First-principles data

ZnCoF6 in R-3 / r²SCAN+U / V<sub>zz</sub>(Zn) -0.70 ×10²¹ V/m² / electric field gradient asymmetry η at the zinc nucleus 0.00 / absolute value of the nuclear quadrupole coupling constant of zinc 2.06 MHz / highest Zn NQR frequency 0.618 MHz / V<sub>zz</sub>(Co) 14.0 ×10²¹ V/m² / electric field gradient asymmetry η at the cobalt nucleus 0.00
thallium thorium uranium oxide (Tl<sub>2</sub>ThU<sub>3</sub>O<sub>12</sub>) in R-3m, No. 166 / r2SCAN / V<sub>zz</sub>(Tl) -4.22 ×10²¹ V/m² / electric field gradient asymmetry η at the thallium nucleus 0.00 / V<sub>zz</sub>(Th) -0.179 ×10²¹ V/m² / electric field gradient asymmetry η at the thorium nucleus 0.00 / absolute value of the nuclear quadrupole coupling constant of thorium 13.5 MHz / highest Th NQR frequency 4.04 MHz